SnTi₂Sr₂BaO₉ (P3m1) by PBEsol → atomic volume 12.8 A^3/atom